Compound  Space group  Case  Functional  Remark  Result  measured
MgTiB₄  P6/mmm, No. 191  (112̄0) surface plane, 9.0 Å film  DFT-LDA  -  electronic density of states near the Fermi level (within about 0.2 eV) 0.331 states/eV per atom  -
Na₂TaNbO₆  Fm3̄m, No. 225  -  DFT (PBE)  -  V/N 13 Å^3/atom  -
Mg₅Zn₂O₇  C2/m, No. 12  -  DFT (PBEsol)  -  frequency of the lowest Γ-point optical mode (negative values denote imaginary frequencies) 149.9 cm-1  -
HfO₂  P4₂/nmc, No. 137  (100) surface plane, 12.4 Å film  HSE06@PBE  -  electron affinity (EA) 1.3 eV  HfO2 (phase not stated): electron affinity = 2.7 eV
GaAl₂  C2/m, No. 12  -  DFT-LDA  -  electronic density of states near the Fermi level (within about 0.2 eV) 0.388 states/eV per atom  -
zincblende GaAs  F4̄3m, No. 216  (110) surface plane, 10.0 Å film  AM05  -  calculated lowest direct band-gap energy E_dir 1.155 eV  bulk GaAs (sphalerite, F-43m): band gap = 1.43 eV (at Γ)
L12 AuCu3  Pm-3m  -  DFT (PBEsol)  -  cell parameter a 3.711 Å; mass density 12.59 g/cc; average nearest-neighbor distance ⟨d_NN⟩ 2.624 Å; minimum nearest-neighbour distance 2.624 Å  a = 3.745 Å
Zr₄MoC₅  R3̄m, No. 166  W_Zr center (site 1 of 2), 1 in 12  r2SCAN meta-GGA  -  electronic density of states near the Fermi level (within about 0.4 eV) 0.254 states/eV per atom  -
NiGe  -  thin (001)-oriented layer, about 9 Å thick, with Al for the outermost Ge  DFT (PBEsol)  -  average nearest-neighbor distance ⟨d_NN⟩ 2.319 Å; thickness d from the bottommost to the topmost atom 7.053 Å; d_NN between a substituted site and the rest of the film 2.313 Å  -
Ta₂NbRu₃  P4/mmm, No. 123  (110) surface plane, 6.4 Å film  DFT (PBE)  doubtful: it includes the strain energy of another functional's geometry  E_surf 2.4 J/m2  -
Pt3SSe5  -  sheet  DFT-LDA  doubtful  electron affinity (EA) 4.8 eV  -
SnGeO₄  Cmmm, No. 65  (010) surface plane, 13.3 Å film  HSE06@PBE  -  calculated lowest direct band-gap energy E_dir 2.345 eV  -
TlAlPAs  P3m1, No. 156  (112̄0) surface plane, 8.2 Å film  r2SCAN meta-GGA  -  calculated band gap 1.2 eV  -
Th2Ag  I4/mcm  -  PET-MAD-S 1.6 (machine-learned potential)  without LO-TO splitting  highest Γ-point phonon frequency 167 cm-1  -
ScGaN₂  P3m1, No. 156  -  PET-OMAD-S+D3(BJ) (machine-learned potential)  -  V/N 13 Å^3/atom  -
CdSbS₂Br  C2/m, No. 12  -  DFT-LDA  -  calculated width of the largest electronic gap close to E_F 1.467 eV; calculated occupied-unoccupied gap 1.467 eV  -